hexagonal Ca₃PdSn₃Ge₂ [P-62m, No. 189], 119Sn nuclear gamma resonance (NGR) spectrum
functional: r2SCAN
isomeric shift of Sn referred to CaSnO₃ or SnO₂: 2.16 mm/s
electric quadrupole splitting at the tin nucleus: 1.15 mm/s
electric field gradient V_zz at Sn: -13.9 ×10²¹ V/m²
asymmetry parameter η of the Sn EFG tensor: 0.11

Ba2PdAs2 [C2/m]
functional: r2SCAN+rVV10
E_f: -1.1 eV atom⁻¹

monoclinic CsAg₂I₂Br [P2₁/m, No. 11]
functional: r2SCAN+rVV10
E_hull: 7 meV per atom
crystal binding energy relative to isolated atoms: 2.78 eV atom⁻¹
D_calc: 5.32 g/cm^3
SOC-corrected formation energy: -0.850 eV atom⁻¹

orthorhombic YAm₄O₉ [Imm2, No. 44]
functional: r2SCAN
maximum ρλ over the transport axes: 182 ×10⁻¹⁶ Ω m²
current spin polarisation P: 100 %